DFT results

formula, symmetry, system, method, work function [eV], experiment
tetragonal molybdenum technetium silicide MoTc2Si, "P42/mmc, no. 131", (001)-oriented surface, DFT-r2SCAN, 4.35, -
orthorhombic neodymium chromium boride NdCrB4, "Cmmm, no. 65", (010)-oriented surface, DFT-r2SCAN, 2.69, -
tetragonal potassium zinc antimonide KZn2Sb2, "I4/mmm, no. 139", (001)-oriented surface, DFT-r2SCAN, 1.80, -
tetragonal molybdenum rhenium silicide Mo4ReSi3, "I4/mcm, no. 140", (112)-oriented surface, DFT-r2SCAN, 4.43, -
HoScZn, Pnma, (201) surface, DFT-PBEsol, 3.27, -
cubic Fe3Cu intermetallic, "Fm-3m, no. 225", (111)-oriented surface, DFT-r2SCAN, 4.26, -
triclinic calcium mercury oxide Ca9Hg11O20, "P-1, no. 2", (100)-oriented surface, DFT-r2SCAN, 3.14, -
rhombohedral Pt3AsTe, "R-3m, no. 166", (0001)-oriented surface, r2SCAN+D4, 4.55, -
orthorhombic scandium titanium nitride ScTi2N3, "Immm, no. 71", (010)-oriented surface, DFT-r2SCAN, 2.46, -
tetragonal HfCu intermetallic, "P4/nmm, no. 129", (102)-oriented surface, DFT-r2SCAN, 4.10, -
orthorhombic V2Mn5Co2Ga3 intermetallic, "Immm, no. 71", (101)-oriented surface, DFT-r2SCAN, 3.78, -
TaW2B, I41/amd, (114) surface, DFT-r2SCAN, 4.63, -
Ru4AlGe3, P4/mmm, (104) surface, DFT-r2SCAN, 4.78, -
orthorhombic copper nickel oxide CuNi6O12, "Imm2, no. 44", (130)-oriented surface, DFT-r2SCAN, 6.04, -
cubic lanthanum telluride La7Te8, "P4332, no. 212", (100)-oriented surface, r2SCAN+rVV10, 3.00, -
trigonal niobium beryllium carbide NbBe2C2, "P-3m1, no. 164", (0001)-oriented surface, DFT-r2SCAN, 3.81, -
tetragonal CrB, "I41/amd, no. 141", "(114)-oriented surface, without spin polarization", DFT-PBEsol, 4.78, CrB (Cmcm): work function 3.03 eV (298 K)
tetragonal barium nickel germanide BaNi2Ge2, "I4/mmm, no. 139", "(102)-oriented surface, without spin polarization", DFT-r2SCAN, 3.79, -
InSn, P4/mmm, (110) surface, r2SCAN+rVV10, 4.04, -
orthorhombic RuIr2ZnGa2SnGe, "Pnn2, no. 34", (100)-oriented surface, DFT-r2SCAN, 4.61, -
tetragonal ordered Mg2.5Zn0.5Ga, "I4/mcm, no. 140", (111)-oriented surface, DFT-r2SCAN, 3.85, -
tetragonal Ta4GeTe, "P4/nmm, no. 129", (001)-oriented surface, r2SCAN+rVV10, 3.86, -
hexagonal hafnium aluminum nitride Hf5Al3N, "P63/mcm, no. 193", (21-30)-oriented surface, DFT-r2SCAN, 4.19, -
orthorhombic ScPtBe intermetallic, "Cmcm, no. 63", (021)-oriented surface, DFT-r2SCAN, 3.19, -
tetragonal PtCu4 intermetallic, "I4/m, no. 87", (101)-oriented surface, DFT-r2SCAN, 4.55, -
trigonal TiV2Mo6 intermetallic, "P-31m, no. 162", (20-21)-oriented surface, DFT-r2SCAN, 4.02, -
orthorhombic LiScPt intermetallic, "Cmcm, no. 63", (021)-oriented surface, r2SCAN+rVV10, 3.01, -
rhombohedral sodium scandium sulfide NaSc3S4, "R-3m, no. 166", (01-18)-oriented surface, r2SCAN+rVV10, 2.99, -
tetragonal ordered TiW1.5Mo2.5Re2, "P4/mmm, no. 123", (217)-oriented surface, DFT-PBEsol, 4.24, -
orthorhombic neodymium nickel germanide NdNiGe2, "Cmcm, no. 63", "(001)-oriented surface, without spin polarization", DFT-r2SCAN, 3.99, -
orthorhombic Pd5Au2In2 intermetallic, "Cmcm, no. 63", (001)-oriented surface, DFT-r2SCAN, 4.72, -
cubic lithium telluride LiTe3, "Im-3m, no. 229", (100)-oriented surface, r2SCAN+rVV10, 4.78, -